crystal, case, functional, remark, result
InP, "V_{P}, +2 charge state, S = 1/2, near-C3v symmetry", r2SCAN on HSE06 geometries, this charge is never the stable one, total net spin on indium atoms 0.69 electrons; total net spin on phosphorus atoms 0.30 electrons
Si, "Zn_{Si}–In_{Si}, net charge 0, electron spin 1/2, roughly Cs local symmetry", PBEsol on HSE06 geometries, the cell is far too small for this state, total net spin on indium atoms 0.02 electrons; total net spin on silicon atoms 0.92 electrons; total net spin on zinc atoms 0.06 electrons
bixbyite In2O3, "Si_{In}–N_{O}, q = +1, S = 1/2, 6-fold coordinated In site with a mean O–In distance of 2.19 Å, approximate C1 symmetry", PBEsol on HSE06 geometries, this charge is never the stable one, total net spin on indium atoms -0.01 electrons; total net spin on nitrogen atoms 0.84 electrons; total net spin on oxygen atoms 0.17 electrons; total net spin on silicon atoms 0.00 electrons